* wolframite-type GaNbO<sub>4</sub>, (010) surface plane, film 16.7 angstroms in thickness: EV93 CBM depth below vacuum 3.6 eV
* AcSCl (#216), (110) surface plane, film 7.4 angstroms in thickness: HISS CBM depth below vacuum 1.5 eV
* Mo<sub>2</sub>RuTe<sub>4</sub> (#2), (010) surface plane, film 13.9 angstroms in thickness: hybrid DFT (HSE06) CBM depth below vacuum 4.3 eV
* antifluorite Mg<sub>2</sub>Ge, (110) surface plane, film 9.0 angstroms in thickness: MGGAC CBM depth below vacuum 3.0 eV
* Ca<sub>2</sub>LaTaO<sub>6</sub> (#12), (010) surface plane, film 11.7 angstroms in thickness: DFT (r2SCAN) CBM depth below vacuum 2.2 eV
* HgS (#31), (100) surface plane, film 15.3 angstroms in thickness: HSEsol CBM depth below vacuum 4.4 eV
* Cs<sub>2</sub>TlAs (#38), (010) surface plane, film 11.2 angstroms in thickness: HSE12 CBM depth below vacuum 1.3 eV
* BaMg<sub>2</sub>FeH<sub>8</sub> (#164), (10-10) surface plane, film 3.9 angstroms in thickness: HISS CBM depth below vacuum 1.4 eV
* K<sub>2</sub>HfH<sub>6</sub> (#189), (10-10) surface plane, film 21.7 angstroms in thickness: revTPSS CBM depth below vacuum 0.6 eV
* Li4CaSb2 (R-3m), (11-20) surface, 9.3 Å film: HISS+SOC CBM depth below vacuum 2.6 eV
* Hg2SiS4 (I-42m), (100) surface, 8.7 Å film: HSEsol CBM depth below vacuum 4.1 eV
* PbSnS<sub>2</sub> (#12), (010) surface plane, film 6.2 angstroms in thickness: hybrid DFT (HSE06) CBM depth below vacuum 3.5 eV
* Pb<sub>2</sub>O<sub>3</sub>, thin (001)-oriented layer, thickness ≈ 9 Å: DFT (r2SCAN) CBM depth below vacuum 4.3 eV
* YS<sub>2</sub> (#12), (010) surface plane, film 8.5 angstroms in thickness: DFT (LDA) CBM depth below vacuum 3.5 eV
* MgHg<sub>2</sub>Zn<sub>2</sub>Se<sub>5</sub> (#119), (100) surface plane, film 4.2 angstroms in thickness: DFT (PBEsol) CBM depth below vacuum 3.9 eV
* Ba<sub>2</sub>SeTe (#59), (010) surface plane, film 13.5 angstroms in thickness: hybrid DFT (HSE06) CBM depth below vacuum 2.2 eV
* BaAgBiS3 (P21/m), (001) surface, slab thickness = 8.8 Å: r2SCAN+D3(BJ)-ATM CBM depth below vacuum 3.4 eV
* CdSn<sub>7</sub>O<sub>8</sub> (#25), 2D form, 1 layer thick: DFT (LDA) (remark: doubtful) CBM depth below vacuum 3.5 eV
* AgSbS (#62), (100) surface plane, film 18.5 angstroms in thickness: DFT (PBEsol) CBM depth below vacuum 4.5 eV
* KCl<sub>3</sub> (#2), (001) surface plane, film 7.6 angstroms in thickness: DFT (PBEsol) CBM depth below vacuum 4.3 eV
* Ca<sub>2</sub>ZrO<sub>4</sub> (#55), (010) surface plane, film 14.7 angstroms in thickness: DFT (PBEsol) CBM depth below vacuum 1.5 eV
* γ-TeO<sub>2</sub>, (100) surface plane, film 8.6 angstroms in thickness: DFT (r2SCAN) CBM depth below vacuum 3.9 eV
* Ba2ThAg2Se5 (C2/m), (010) surface, 4.3 Å film: hybrid DFT (HSE06) CBM depth below vacuum 2.6 eV
* HoPO4 (I41/amd), (110) surface, 7.3 Å film: hybrid DFT (HSE06) (remark: doubtful) CBM depth below vacuum 3.9 eV